First-principles data

Calculations on an O atom (neighbours Ga at 1.85 Å (which has 4 O), Zn at 1.94 Å (4 O), In at 2.17 Å (5 O), In at 2.31 Å (5 O)) in underdense amorphous InGaZnO4 of density 4.75 g/cm³ (quenched sample no. 4, free of defects, convolved with a 1 eV broadening function, energies calibrated on the observed peak of ZnO) with r²SCAN with half a core hole (remark: such values missed their lab check; a learned potential made the glass) yield an O K-edge XANES onset energy at σ = 0.25 Mb of 532.64 eV, a centre of gravity of the oxygen K-edge X-ray absorption spectrum over 528–548 eV of 539.00 eV, a 1st peak energy in O K-XANES (of 2 peaks) of 534.4 eV and an O K-edge absorption peak energy (2nd of 2 peaks) of 537.5 eV.
With r²SCAN with half a core hole, we obtain for an O atom (neighbours Ga at 1.83 Å (which has 4 O), In at 2.05 Å (5 O), In at 2.19 Å (6 O); 2.9 Å from the defect) at an O vacancy (charge 0; the missing O was bonded to 3 In; nearest metals In at 1.7 Å, In at 1.9 Å, In at 2.6 Å, Ga at 3.4 Å and Ga at 3.5 Å) in amorphous In-Ga-O with In:Ga = 1:1 (1 eV broadening applied, energy calibrant: measured ZnO peak) (remark: such values missed their lab check; a learned potential made the glass) an O K-edge XANES onset energy at σ = 0.25 Mb of 531.23 eV, a centre of gravity of the oxygen K-edge X-ray absorption spectrum over 528–548 eV of 538.90 eV, a 1st peak energy in O K-XANES (of 4 peaks) of 534.0 eV, an O K-edge absorption peak energy (2nd of 4 peaks) of 537.8 eV, an oxygen K-edge NEXAFS peak position (3rd peak out of 4) of 541.7 eV and an O K-edge XANES peak energy (peak 4 of 4) of 544.6 eV.
With r²SCAN with half a core hole, we obtain for an O atom (neighbours Ga at 1.87 Å (which has 4 O), Zn at 2.00 Å (4 O), In at 2.15 Å (5 O), In at 2.43 Å (6 O)) in amorphous In-Ga-Zn oxide (In:Ga:Zn = 5:1:3) (defect-free, quenched sample 2, 1 eV broadening, energy scale calibrated to ZnO's measured peak) (remark: such values missed their lab check; a learned potential made the glass) an O K-edge XANES onset energy at σ = 0.25 Mb of 532.53 eV, a centre of gravity of the oxygen K-edge X-ray absorption spectrum over 528–548 eV of 538.50 eV, a 1st peak energy in O K-XANES (of 3 peaks) of 534.6 eV, an O K-edge absorption peak energy (2nd of 3 peaks) of 536.6 eV and an oxygen K-edge NEXAFS peak position (3rd peak out of 3) of 539.4 eV.
Calculations on an O atom (of a hydroxyl; neighbours In at 2.20 Å (which has 6 O), In at 2.23 Å (6 O), In at 2.27 Å (5 O); H at 0.999 Å; 1.0 Å from the defect) at interstitial H (charge +1; as a hydroxyl; nearest metals In at 2.6 Å, In at 2.6 Å, In at 2.7 Å, Ga at 2.8 Å and Ga at 2.9 Å) in amorphous mixed oxide of indium, gallium and zinc in the atomic proportions 3:1:2 (1 eV broadening applied, energy calibrant: measured ZnO peak) with r²SCAN with half a core hole (remark: such values missed their lab check; a learned potential made the glass) yield an O K-edge XANES onset energy at σ = 0.25 Mb of 533.20 eV, a centre of gravity of the oxygen K-edge X-ray absorption spectrum over 528–548 eV of 540.03 eV, a 1st peak energy in O K-XANES (of 2 peaks) of 534.7 eV and an O K-edge absorption peak energy (2nd of 2 peaks) of 540.8 eV.
Calculations on an O atom (neighbours Ga at 1.80 Å (which has 4 O), Ga at 1.82 Å (4 O), Ga at 2.34 Å (4 O); 3.01 Å from the defect) at an O vacancy (charge 0; the missing O was bonded to 3 Ga; nearest metals Ga at 1.1 Å, Ga at 1.7 Å, Ga at 2.6 Å, Ga at 3.1 Å and Ga at 3.5 Å) in amorphous-phase Ga2O3 (1 eV broadening applied, energy calibrant: measured ZnO peak) with LAK with a full core hole on r²SCAN geometries (remark: such values missed their lab check; a learned potential made the glass) yield an O K-edge XANES onset energy at σ = 0.25 Mb of 531.89 eV, a centre of gravity of the oxygen K-edge X-ray absorption spectrum over 528–548 eV of 538.50 eV, a 1st peak energy in O K-XANES (of 3 peaks) of 535.0 eV, an O K-edge absorption peak energy (2nd of 3 peaks) of 539.3 eV and an oxygen K-edge NEXAFS peak position (3rd peak out of 3) of 545.1 eV.
Calculations on an O atom (neighbours Zn at 1.95 Å (which has 5 O), Zn at 2.02 Å (4 O), Zn at 2.05 Å (4 O), In at 2.09 Å (5 O)) in amorphous mixed oxide of indium, gallium and zinc in the atomic proportions 1:1:4 (quenched sample no. 3, free of defects, convolved with a 1 eV broadening function, energies calibrated on the observed peak of ZnO) with r²SCAN with half a core hole (remark: such values missed their lab check; a learned potential made the glass) yield an O K-edge XANES onset energy at σ = 0.25 Mb of 531.81 eV, a centre of gravity of the oxygen K-edge X-ray absorption spectrum over 528–548 eV of 538.89 eV, a 1st peak energy in O K-XANES (of 3 peaks) of 535.2 eV, an O K-edge absorption peak energy (2nd of 3 peaks) of 538.9 eV and an oxygen K-edge NEXAFS peak position (3rd peak out of 3) of 541.8 eV.
Calculations on an O atom (neighbours Ga at 1.93 Å (which has 4 O), Ga at 2.09 Å (6 O), In at 2.14 Å (6 O), In at 2.33 Å (6 O)) in amorphous mixed oxide of indium, gallium and zinc in the atomic proportions 1:2:1 (quenched sample no. 3, free of defects, convolved with a 1 eV broadening function, energies calibrated on the observed peak of ZnO) with r²SCAN with a full core hole (remark: such values missed their lab check; a learned potential made the glass) yield an O K-edge XANES onset energy at σ = 0.25 Mb of 532.25 eV, a centre of gravity of the oxygen K-edge X-ray absorption spectrum over 528–548 eV of 538.46 eV, a 1st peak energy in O K-XANES (of 2 peaks) of 534.4 eV and an O K-edge absorption peak energy (2nd of 2 peaks) of 539.7 eV.
With r²SCAN with a full core hole, we obtain for an O atom (neighbours Zn at 1.96 Å (which has 4 O), In at 2.18 Å (6 O), In at 2.26 Å (6 O), In at 2.38 Å (6 O); 3.27 Å from the defect) at an O vacancy (charge 0; the missing O was bonded to 1 In and 3 Zn; nearest metals Zn at 1.8 Å, Zn at 1.8 Å, Zn at 1.8 Å, In at 2.2 Å and Zn at 3.1 Å) in amorphous In-Zn-O with In:Zn = 1:3 (1 eV broadening applied, energy calibrant: measured ZnO peak) (remark: such values missed their lab check; a learned potential made the glass; includes a lasting rearrangement of the glass) an O K-edge XANES onset energy at σ = 0.25 Mb of 531.05 eV, a centre of gravity of the oxygen K-edge X-ray absorption spectrum over 528–548 eV of 538.15 eV, a 1st peak energy in O K-XANES (of 2 peaks) of 532.5 eV and an O K-edge absorption peak energy (2nd of 2 peaks) of 537.8 eV.